Computed values

Q: What does DFT (r2SCAN) give for WAlO4 [Cmmm]?
A: The longest Al–neighbour distance in the first coordination sphere is 1.895 Å.

Q: What does DFT (r2SCAN) give for FeAlSi2 [Cmcm] (uniaxial strain ε = +1.5% along [001])?
A: The longest Al–neighbour distance in the first coordination sphere is 2.862 Å and the mean ε_trans is -0.356 %.